Computed values

Calculations on migration of the Ga_Mo–V_Mo pair in Mo (molybdenum) (Im-3m) (path: the lowest for long-range travel) with r²SCAN (remark: the same calculation in PBEsol missed its lab check) yield a volume of migration, defined as +∂Em/∂p of -0.1 Å³, a lowest slope of migration energy vs. tensile biaxial strain in the (110) plane among hop orientations of -52 meV/%, a biaxial strain sensitivity of the activation energy for migration, (110) plane, tension positive, signed maximum over orientations of 47 meV/%, a smallest signed change in migration barrier per unit tensile strain over all orientations, uniaxial stress along [100] of -22 meV/% and a maximum strain derivative of the migration barrier over orientations, uniaxial stress along [100] (tensile strain positive) of 12 meV/%.
Calculations on Au_i migration in cubic diamond (carbon) (path: the lowest for long-range travel, charge +1) with GGA-PBEsol (remark: the same calculation in r2SCAN missed its lab check) yield a volume of migration, defined as +∂Em/∂p of 0.7 Å³, a lowest slope of migration energy vs. tensile biaxial strain in the (001) plane among hop orientations of -145 meV/%, a biaxial strain sensitivity of the activation energy for migration, (001) plane, tension positive, signed maximum over orientations of 151 meV/%, a smallest signed change in migration barrier per unit tensile strain over all orientations, uniaxial stress along [110] of -151 meV/% and a maximum strain derivative of the migration barrier over orientations, uniaxial stress along [110] (tensile strain positive) of 300 meV/%.
With HSE, we obtain for migration of the N_O–V_O pair in monoclinic hafnium oxide (P21/c) (path: the lowest for long-range travel along one line, charge +1) (remark: a rival form or path lies close; not checked against measurements) a volume of migration, defined as +∂Em/∂p of -2.6 Å³, a ∂Em/∂ε_biax in the (001) plane, tensile strain positive of 23 meV/% and a strain derivative of the migration barrier for uniaxial stress along [100] (tensile strain positive) of 12 meV/%.
Calculations on migration of the O_C–V_C pair in 4H-silicon carbide (path: the lowest for long-range travel within one plane, charge +2) with HSE (remark: a rival form or path lies close; not checked against measurements) yield a volume of migration, defined as +∂Em/∂p of 1.9 Å³, a ∂Em/∂ε_biax in the (001) plane, tensile strain positive of 249 meV/%, a smallest signed change in migration barrier per unit tensile strain over all orientations, uniaxial stress along [100] of 5 meV/% and a maximum strain derivative of the migration barrier over orientations, uniaxial stress along [100] (tensile strain positive) of 240 meV/%.